La₂Hf₂O₇ (amorphous), reaction Hf-O + H2O → Hf-OH + H-O of one molecule with one Hf-O bond, at one 2.03 Å bond picked for a low transition state, with the attacked Hf bonded to 6 O, and the leaving O to 1 Hf and 3 La at angles of 87°, 95° and 96° to the bond
functional: r2SCAN+rVV10
remark: a learned potential made the glass; other bonds change too; the molecule falls apart with no barrier; the attacked bond doesn't fully break; the energy may include a settling of the glass
ZPE(products) − ZPE(free reactant molecule) − ZPE(empty glass): 0.12 eV

HfF4(100), ligand transfer F* + AlCl(CH3)2 → CH3* + AlFCl(CH3), which hands CH3 to a top Hf atom (originally bonded to 6 F; already with 2 CH3 in place of as many F), 1.52 nm² cell
functional: r2SCAN+rVV10
remark: other bonds change too; the product has a lower form
zero-point energy correction to the reaction energy, from separated reactants to separated products: 0.00 eV

β-Si3N4(0001) with 6.0 NH2 and 6.0 NH per nm², etch step (*N)2(*NH)Sn(NH2) + HCl(g) → (*N)2(*NH)SnCl + NH3(g) (HCl replacing NH2; Sn in place of the reacting Si atom), 1.50 nm² cell
functional: r2SCAN+rVV10
zero-point energy correction to the reaction energy from separated reactants to separated products: 0.08 eV

Zn₂SiO₄ (amorphous), reaction Si-O + HCl → Si-Cl + H-O of one molecule with one Si-O bond, at one 1.65 Å bond picked as typical, with the attacked Si bonded to 4 O, and the leaving O to 1 Si and 2 Zn at angles of 117° and 134° to the bond
functional: r2SCAN+rVV10
remark: a learned potential made the glass; other bonds change too; the molecule splits at another bond first; the attacked bond doesn't fully break
ZPE(products) − ZPE(free reactant molecule) − ZPE(empty glass): 0.14 eV

α-cristobalite SiO2(101) with 4.9 single silanols per nm², reaction O-Zr(C5H5)(NMe2)2* + OH → O-Zr(C5H5)(NMe2)(OH)* + NMe2 (ligand's substitution by a radical; following O-H* + ZrCp(NMe2)3 → O-Zr(C5H5)(NMe2)2* + HNMe2; the grafted Zr is bonded to one O of the surface), 1.63 nm² cell
functional: r2SCAN+rVV10
zero-point energy correction to the reaction energy from the separated reactants to the separated products: 0.00 eV

otherwise clean Ge(001)-2×1, reaction I* + H* → HI(g) (recombinative desorption) at facing atoms of two dimer rows (Ge-I and Sn-H), 2.56 nm² cell
functional: r2SCAN+rVV10
ΔE_ZPE of the reaction, with the products at infinite separation: -0.05 eV

Si(100)(2×1) with two H atoms per dimer (one on each Si), etch step (*Si)2(*SiH)SiH → the surface without it + SiH2(g) (SiH2 leaving, with its neighbour's H), 1.18 nm² cell
functional: r2SCAN+rVV10
remark: for the first to leave a perfect terrace
ZPE correction to ΔE to the separated products: -0.23 eV

amorphous Si₂N₂O with 1.7 × 10¹⁴ NH₂/cm², 3.4 × 10¹⁴ OH/cm² and 3.4 × 10¹⁴ NH/cm², etch step (*NH)2(*O)Si(OH) + HF(g) + NH3(g) → (*NH)2(*O)SiF + H2O(g) + NH3(g) (HF replacing OH, with NH3 as the proton's relay), at the Si that starts bonded to O at 1.62, O at 1.66, N at 1.70 and N at 1.73 Å, whose 1.62 Å bond breaks, 1.18 nm² cell
functional: r2SCAN+rVV10
remark: its edge-sharing tetrahedra may be unusually reactive; one patch of a glass that a learned potential made; one site of one small amorphous model; the surface is metastable, as it has a lower form
zero-point energy correction to the reaction energy from separated reactants to separated products: 0.01 eV

H-terminated diamond(111) with one H per top C atom, etch step (*C)3CH + Cl(g) → (*C)3C• + HCl(g) (Cl• taking H), 0.88 nm² cell
functional: r2SCAN+rVV10
remark: without the halogen atom's spin-orbit coupling
zero-point energy correction to the reaction energy, from separated reactants to separated products: -0.16 eV

otherwise bare InP(110), reaction C(CH3)3* → H* + CH2C(CH3)2(g) (β-hydride elimination; the group's β H atom goes to a surface P atom that is bonded to its site) at two bonded surface atoms (In-C(CH3)3 and bare P), 1.47 nm² cell
functional: r2SCAN+rVV10
ΔE_ZPE of the reaction, with the products at infinite separation: -0.10 eV

uncovered Ge(100)-p(2×2) with buckled surface dimers, reaction InMe3 → InMe2* + Me* (dissociative adsorption), 1.28 nm² cell
functional: r2SCAN+rVV10
ΔE_ZPE of the product state, referenced to the separated reactants: 0.08 eV